BaIn2RuO6 (space group No. 12) | r²SCAN (remark: the magnetic order is undecided) | net magnetic moment μ 0.20 μ_B/atom
VCu2Bi (space group No. 25) | r2SCAN+rVV10 (remark: the magnetic order is undecided) | net magnetic moment μ 0.01 μ_B/atom
Cu3Co4O7 (space group No. 160) | r²SCAN | net magnetic moment μ 0.00 μ_B/atom
Zn3TeO6 (space group No. 5) | r²SCAN | net magnetic moment μ 0.00 μ_B/atom
TiIr2O7 (space group No. 65) | r2SCAN+rVV10 | net magnetic moment μ 0.00 μ_B/atom
K7Ba2Ta3Se15 (space group P21) | rev-vdW-DF2 | net magnetic moment μ 0.00 μ_B/atom
BaYO(BO3) (space group No. 14) | HSE06 | net magnetic moment μ 0.00 μ_B/atom
AgTiNS (space group No. 31) | r²SCAN | net magnetic moment μ 0.00 μ_B/atom
Ti4MnIn2Ga (space group P4/mmm) | r²SCAN | net magnetic moment μ 0.00 μ_B/atom
SiAs2S5 (space group R-3m) | r2SCAN+rVV10 | net magnetic moment μ 0.00 μ_B/atom
ScPtSi (space group No. 62) | revTPSS | net magnetic moment μ 0.00 μ_B/atom
Th4AuAs3 (space group No. 221) | r2SCAN+rVV10 | net magnetic moment μ 0.00 μ_B/atom